Computed values

formula & symmetry & system & theory & remark & result \\
\hline
MgGaAlS3Se & Cm & - & GGA-PBEsol & - & average volume per atom 23 Å³/atom \\
monoclinic K4AuBr2Cl & P2/m & - & DFT-LDA & - & average electron effective mass 0.64 m0 \\
rhombohedral Mg3Pb4S7 & R-3m & V_S^0 (site 4 of 4), 42-atom cell, chemical potentials of the pure elements & PET-MAD-S 1.6 (machine-learned potential) & - & E_f 3.6 eV \\
monoclinic Sn3Ge5Si4 & Cm & - & r²SCAN & - & lattice constant a 15.29 Å; unit-cell edge length b 4.097 Å; length of lattice vector c 9.803 Å \\
hexagonal La3MnGaS7 & P63 & Se_S (site 1 of 3), 1 out of 14 & BEEF-vdW & not the ground state; doubtful: it includes the strain energy of another functional's geometry & substitutional energy 0.5 eV \\
ZrRhAs & P-62m & (10-10) surface, 11.5 Å film & r²SCAN & doubtful: the cell's symmetry or starting geometry may have kept it from a lower structure & γ_surf 2.0 J/m² \\
monoclinic La2Sn5 & P2/m & Hf_La (12-fold site), 1 out of 8 & GGA-PBEsol & - & substitutional energy 2.4 eV \\
tetragonal Ti5In2Sn & I4/mmm & (1 0 0) slab, film thickness 8.3 Å & r²SCAN & - & γ_surf 1.5 J/m² \\
rhombohedral Ge4C & R-3m & - & GGA-PBEsol & - & θ_D from the mean sound velocity 383.8 K \\
rhombohedral Ti3CoS6 & R-3 & - & HSE & - & DOS within ~0.4 eV of E_F 0.442 states/eV per atom \\
tetragonal Ni4AgAl5 & P4/mmm & (1 0 1) slab, film thickness 11.3 Å & r²SCAN+rVV10 & - & E_vac − E_F 4.4 eV \\
tetragonal TaWGeSi3 & P4mm & Si_Ge^0, 24-atom cell, chemical potentials of the pure elements & TM & doubtful: it includes the strain energy of another functional's geometry & E_f -0.5 eV \\
tetragonal lithia & P42/mnm & (0 0 1) slab, film thickness 9.2 Å & HSE & - & electron affinity 1.4 eV \\
rhombohedral Ta5Nb & R-3m & - & GGA-PBEsol & - & E_f 0.1 eV atom⁻¹ \\
hexagonal LiBa2AgP2 & P-6m2 & (11-20) slab, film thickness 4.4 Å & WC & - & calculated minimum direct band gap 0.679 eV \\
tetragonal LaSc2In3 & P4/mmm & (1 0 1) slab, film thickness 10.3 Å & LDA (VWN) & - & DOS within ~0.2 eV of E_F 0.964 states/eV per atom \\